First-principles data

Rb2N2O3S3 (Pm) by DFT-PBEsol -> a-axis length 5.498 angstrom, cell length b 6.045 angstrom, unit-cell parameter c 6.605 angstrom, density 2.614 g/cm^3, mean nearest-neighbour distance 1.746 angstrom, β (conventional cell) 96.94 degrees